Calculated properties

Within r²SCAN+U shifted to the HSE06 gap, cubic Cs₂PbMnF₆ (Fm3̄m, No. 225) is found to have a threshold energy for direct absorption of 10 per micrometer of 5.30 eV, an α at 589 nm (direct transitions only) of 0.00 per μm and an ideal solar conversion efficiency of a 0.5 micron thick PV cell without phonon-assisted absorption of 0.0 %.
RbNa3Ca4Cl12 (Im-3) was studied in r²SCAN+rVV10 shifted to the HSE06 gap, where its threshold energy for direct absorption of 10 per micrometer equals 7.43 eV, its α at 589 nm (direct transitions only) equals 0.00 per μm and its ideal solar conversion efficiency of a 0.5 micron thick PV cell without phonon-assisted absorption equals 0.0 %.
monoclinic BaCa₂F₇ (C2/m, No. 12) was studied in r²SCAN shifted to the HSE06 gap, where its threshold energy for direct absorption of 10 per micrometer equals 1.48 eV and its ideal solar conversion efficiency of a 0.5 micron thick PV cell without phonon-assisted absorption equals 29.6 %.
Within r²SCAN+rVV10 shifted to the HSE06 gap, antifluorite Rb₂O (Fm3̄m, No. 225) is found to have a threshold energy for direct absorption of 10 per micrometer of 3.90 eV, an α at 589 nm (direct transitions only) of 0.00 per μm and an ideal solar conversion efficiency of a 0.5 micron thick PV cell without phonon-assisted absorption of 0.9 %.
cubic Sr₂CoTaO₆ (Fm3̄m, No. 225) was studied in r²SCAN+U shifted to the HSE06 gap, where its threshold energy for direct absorption of 10 per micrometer equals 4.45 eV, its α at 589 nm (direct transitions only) equals 0.00 per μm and its ideal solar conversion efficiency of a 0.5 micron thick PV cell without phonon-assisted absorption equals 0.0 %.
Within r²SCAN+rVV10 shifted to the HSE06 gap, cubic Cs₂SrZnCl₆ (Fm3̄m, No. 225) is found to have a threshold energy for direct absorption of 10 per micrometer of 6.68 eV, an α at 589 nm (direct transitions only) of 0.00 per μm and an ideal solar conversion efficiency of a 0.5 micron thick PV cell without phonon-assisted absorption of 0.0 %.
cubic Fr₂PaI₆ (Fm3̄m, No. 225) was studied in r²SCAN+rVV10 shifted to the HSE06 gap, where its threshold energy for direct absorption of 10 per micrometer equals 5.19 eV, its α at 589 nm (direct transitions only) equals 0.00 per μm and its ideal solar conversion efficiency of a 0.5 micron thick PV cell without phonon-assisted absorption equals 0.1 %.
Within r²SCAN+rVV10 shifted to the HSE06 gap, cubic Fr₂PoCl₆ (Fm3̄m, No. 225) is found to have a threshold energy for direct absorption of 10 per micrometer of 4.37 eV, an α at 589 nm (direct transitions only) of 0.00 per μm and an ideal solar conversion efficiency of a 0.5 micron thick PV cell without phonon-assisted absorption of 0.0 %.
cubic ordered Cs₀.₂₅Rb₀.₇₅Cl (Pm3̄m, No. 221) was studied in r²SCAN+rVV10 shifted to the HSE06 gap, where its threshold energy for direct absorption of 10 per micrometer equals 7.01 eV, its α at 589 nm (direct transitions only) equals 0.00 per μm and its ideal solar conversion efficiency of a 0.5 micron thick PV cell without phonon-assisted absorption equals 0.0 %.
double perovskite Ba₂TmNbO₆ was studied in r²SCAN shifted to the HSE06 gap, where its threshold energy for direct absorption of 10 per micrometer equals 4.95 eV, its α at 589 nm (direct transitions only) equals 0.00 per μm and its ideal solar conversion efficiency of a 0.5 micron thick PV cell without phonon-assisted absorption equals 0.0 %.
Within r²SCAN+rVV10 shifted to the HSE06 gap, cubic Cs₂NaTmBr₆ (Fm3̄m, No. 225) is found to have a threshold energy for direct absorption of 10 per micrometer of 6.03 eV, an α at 589 nm (direct transitions only) of 0.00 per μm and an ideal solar conversion efficiency of a 0.5 micron thick PV cell without phonon-assisted absorption of 0.0 %.
Within r²SCAN+U shifted to the HSE06 gap, cubic Rb₂CrF₆ (Fm3̄m, No. 225) is found to have a threshold energy for direct absorption of 10 per micrometer of 5.42 eV, an α at 589 nm (direct transitions only) of 0.00 per μm and an ideal solar conversion efficiency of a 0.5 micron thick PV cell without phonon-assisted absorption of 0.5 %.
Within r²SCAN shifted to the HSE06 gap, cubic Ba₂LaTaO₆ (Fm3̄m, No. 225) is found to have a threshold energy for direct absorption of 10 per micrometer of 5.98 eV, an α at 589 nm (direct transitions only) of 0.00 per μm and an ideal solar conversion efficiency of a 0.5 micron thick PV cell without phonon-assisted absorption of 0.0 %.
Within r²SCAN shifted to the HSE06 gap, cubic BaY₂O₄ (Fd3̄m, No. 227) is found to have a threshold energy for direct absorption of 10 per micrometer of 5.70 eV, an α at 589 nm (direct transitions only) of 0.00 per μm and an ideal solar conversion efficiency of a 0.5 micron thick PV cell without phonon-assisted absorption of 0.0 %.
Within r²SCAN+rVV10 shifted to the HSE06 gap, cubic Fr₂KTmCl₆ (Fm3̄m, No. 225) is found to have a threshold energy for direct absorption of 10 per micrometer of 6.95 eV, an α at 589 nm (direct transitions only) of 0.00 per μm and an ideal solar conversion efficiency of a 0.5 micron thick PV cell without phonon-assisted absorption of 0.0 %.
Rb2LiBiF6 (Fm-3m) was studied in r²SCAN shifted to the HSE06 gap + spin-orbit coupling, where its threshold energy for direct absorption of 10 per micrometer equals 5.53 eV, its α at 589 nm (direct transitions only) equals 0.00 per μm and its ideal solar conversion efficiency of a 0.5 micron thick PV cell without phonon-assisted absorption equals 0.0 %.